{"formula": "SrCaPdSi3", "sg": "No. 69", "xc": "r2SCAN meta-GGA", "Sr 4d projected DOS at the Fermi level (states/eV per Sr atom)": 0.30, "Ca 3d projected DOS at the Fermi level (states/eV per Ca atom)": 0.22, "Pd 4d projected DOS at the Fermi level (states/eV per Pd atom)": 0.19, "Si 3p projected DOS at the Fermi level (states/eV per Si atom)": 0.35}